Crystal & Space group & System & Method & Computed E_gap [eV] \\
\hline
PdNiF₆ & R3̄ & - & HSE06 & 3.56 \\
Ti₃NbFe₂ & P4/mmm & (110) facet, 8.3 Å thick layer & PBEsol & 0.00 \\
NiB4 & R-3m & (11-20) surface, 10.1 Å film & r²SCAN & 0.00 \\
Ba₂Pd₆CuP & R3̄m & (112̄0) facet, 13.6 Å thick layer & r²SCAN & 0.00 \\
Ga₃AlN₂As₂ & Cm & - & HSE06 & 0.00 \\
FrK₂As & Fm3̄m & (110) facet, 8.8 Å thick layer & HSE06 & 0.21 \\
Hf₁₀Ga₆C & P3̄1m & (112̄0) facet, 7.9 Å thick layer & HSE06 & 0.00 \\
Sb₂Si₃S₉ & P6₃/m & - & LDA & 1.78 \\